Computed values

MoBr4 + AlCl3 → MoBr3Cl + AlBrCl2 (gas-phase ligand exchange) by ωB97X-D3(BJ) -> internuclear separation of the reacting Mo–Br bond in the first reactant 2.36 angstrom, MBO of the reacting Mo–Br bond in reactant 1 1.17, Hirshfeld charge of Mo in the first reactant 0.49 e, d(Al–Cl) of the reacting bond in the second reactant 2.07 angstrom, Mayer bond order (MBO) of the reactive Al–Cl bond in the second reactant 1.27, Hirshfeld charge of the aluminum atom in the second reactant 0.54 e
reactant complex of the gas-phase reaction MoO2Br2 + Si(OH)(NH2)3 → MoO2(OSi(NH2)3)Br + HBr, singlet; second reactant: a molecular model of a silanol on nitride; surface modeled: silicon nitride by ωB97X-D3(BJ) -> r(Mo–Br) of the scissile bond 2.53 angstrom, Mo–Br Mayer BO (bond cleaved in the reaction) 0.86, r(H–O) of the scissile bond 0.96 angstrom, H–O Mayer BO (bond cleaved in the reaction) 0.91, r_Mo–O (bond formed during the reaction) 2.43 angstrom, Mayer bond index of the Mo-O bond that the reaction creates 0.22
first-order saddle point along the gas-phase silylation pathway from MoO2Br2 + SiH4 to MoO2(SiH3)Br + HBr, singlet PES by ωB97X-D3(BJ) -> r(Mo–Br) for the bond being broken 2.78 angstrom, MBO of the breaking Mo–Br bond 0.50, r(H–Si) for the bond being broken 2.01 angstrom, MBO of the breaking H–Si bond 0.15, Mo-Si distance (forming bond) 2.65 angstrom, forming-bond Mo-Si Mayer BO 0.75
homogeneous gas reaction MoO2Br2 + SiCl3 → MoO2Br + SiBrCl3 (abstraction route) by ωB97X-D3(BJ) -> internuclear separation of the reacting Mo–Br bond in the first reactant 2.38 angstrom, MBO of the reacting Mo–Br bond in reactant 1 1.03, Hirshfeld charge of Mo in the first reactant 0.83 e
the gas-phase reaction MoO2Br2 + cyclo[OSiH2OSiH2OSiH2OSiH2] → MoO2(OSiH2OSiH2OSiH2OSiH2Br)Br, second reactant: a molecular model of a siloxane ring of four Si; surface modeled: silica by ωB97X-D3(BJ) -> internuclear separation of the reacting Mo–Br bond in the first reactant 2.38 angstrom, MBO of the reacting Mo–Br bond in reactant 1 1.03, Hirshfeld charge of Mo in the first reactant 0.83 e, d(Si–O) of the reacting bond in the second reactant 1.63 angstrom, Mayer bond order (MBO) of the reactive Si–O bond in the second reactant 1.12, net atomic charge of the reacting Si in reactant 2 by Hirshfeld partitioning 0.5 e
the gas-phase reaction MoO2Br2 + Si(OH)(OSiH3)3 → MoO2(OSi(OSiH3)3)Br + HBr, second reactant: a molecular model of a lone silanol; surface modeled: silica by ωB97X-D3(BJ) -> internuclear separation of the reacting Mo–Br bond in the first reactant 2.38 angstrom, MBO of the reacting Mo–Br bond in reactant 1 1.03, Hirshfeld charge of Mo in the first reactant 0.83 e, d(H–O) of the reacting bond in the second reactant 0.96 angstrom, Mayer bond order (MBO) of the reactive H–O bond in the second reactant 0.93
gas-phase adduct of MoBr4 with Si2H6 preceding the silylation step that forms Mo(SiH3)Br3 and SiH3Br, spin triplet by ωB97X-D3(BJ) -> r(Mo–Br) of the scissile bond 2.39 angstrom, Mo–Br Mayer BO (bond cleaved in the reaction) 1.10, scissile Si–Si bond distance 2.33 angstrom, Mayer bond order of the silicon–silicon bond that breaks during the reaction 0.92, r_Mo–Si (bond formed during the reaction) 3.17 angstrom, Mayer bond index of the Mo-Si bond that the reaction creates 0.19
MoO2Br2 + Al(CH3)2Cl → MoO2BrCl + Al(CH3)2Br (gas-phase ligand exchange) by ωB97X-D3(BJ) -> internuclear separation of the reacting Mo–Br bond in the first reactant 2.38 angstrom, MBO of the reacting Mo–Br bond in reactant 1 1.03, Hirshfeld charge of Mo in the first reactant 0.83 e, d(Al–Cl) of the reacting bond in the second reactant 2.11 angstrom, Mayer bond order (MBO) of the reactive Al–Cl bond in the second reactant 1.14, Hirshfeld charge of the aluminum atom in the second reactant 0.58 e